| Formula | Symmetry | Method | Remark | net magnetic moment μ [μ_B/atom] |
|---|---|---|---|---|
| Eu2Rh5B4 | Fmmm | r2SCAN | - | 1.21 |
| Pb3TiO6 | R3 | HSE06 | - | 0.00 |
| HfICl | C2/m | r2SCAN+rVV10 | - | 0.00 |
| UPtAs | P63/mmc | BEEF-vdW | the magnetic order is undecided | 0.93 |